{"compound": "3C-SiC", "system": "manganese-on-silicon substitution (Mn_Si), 3C polytype, charge +1, spin 1, about Td symmetry, nucleus: Mn with 4 C at 1.92 Å, part of the defect and with the most spin", "method": "HSE", "remark": "not checked against measurements; may be spin-contaminated", "quadrupole coupling eQVzz/h of ⁵⁵Mn [MHz]": 0.00}
{"compound": "cubic BN (F-43m) with a 1.56% Ge fraction on the B sublattice (1.3×10²¹ cm⁻³)", "system": "neutral dopants in a periodic supercell, undoped r2SCAN lattice parameters, without SOC", "method": "LAK on r2SCAN geometries", "remark": "not checked against measurements", "Fermi level above the conduction band edge (undoped host with as many electrons in jellium) [eV]": 0.468}